compound	symmetry	theory	remark	shear modulus (VRH average) [GPa]	isotropic Young's modulus in the Voigt–Reuss–Hill (VRH) scheme [GPa]	Poisson's ratio from the Hill-averaged bulk and shear moduli	polycrystalline longitudinal sound velocity [km/s]	shear sound speed (polycrystalline) [km/s]	θD from the mean sound velocity [K]	observed
NiAl	P213	DFT-PBEsol	doubtful	86.57	221.4	0.279	6.896	3.818	553.5	NiAl (B2, Pm-3m): shear modulus = 71.5 GPa (298 K), Young's modulus = 206 GPa; NiAl (CsCl type (B2), Pm-3m): Poisson's ratio = 0.31